Computed values

* tetragonal CaMg2Ag4 [I4/mmm, #139]: SevenNet-0 (machine-learned potential) softest optical mode frequency at q = 0 (negative if unstable) 52.47 cm-1
* VTi2Si3C6 [P3m1]: DFT (PBEsol) calculated E_gap 0.00 eV
* rhombohedral GaAl2B2As5 [R3m, #160]: DFT (PBEsol) hole effective mass (harmonic mean over directions) 0.166 m_e
* monoclinic Au2AgCu2In2 [C2/m, #12]: r2SCAN meta-GGA atomic volume 17.1 Å^3/atom
* rhombohedral potassium lead tribromide (KPbBr3) [R-3c, #167]: GW (G0W0@PBE) calculated E_gap 3.59 eV
* tetragonal CoNb6 [I4/mmm, #139]: SevenNet-l3i5 (machine-learned potential) elastic stiffness constant C44 13.82 GPa, isotropic Poisson ratio (VRH) 0.436, polycrystalline longitudinal sound velocity 4.924 km/s, S-wave velocity of the polycrystalline material 1.653 km/s, Debye temperature derived from elastic moduli 216.9 K
* L12 PtNi3 [Pm-3m, #221], (111)-layered antiferromagnetic order: HSE06 hybrid DFT calculated E_gap 0.00 eV
* trigonal NaLi2AcBi2 [P-3m1, #164]: PET-OMat-S (machine-learned potential) B_0 32 GPa
* monoclinic TiMo4 [C2/m, #12], +3% biaxial strain in (010), no Poisson relaxation: DFT (PBEsol) density of states within about 0.2 eV of the Fermi energy 0.648 states/eV per atom, strain energy 41.71 meV per atom, mean in-plane normal stress in the tension-positive convention 14.02 GPa
* SnPtS4 [I41md]: DFT (PBEsol) atomic volume 20.6 Å^3/atom
* YAu3As2 [C2/m]: WC density of states within about 0.4 eV of the Fermi energy 0.213 states/eV per atom
* PdTl6 [P4/mmm]: SOGGA density of states within about 0.2 eV of the Fermi energy 0.532 states/eV per atom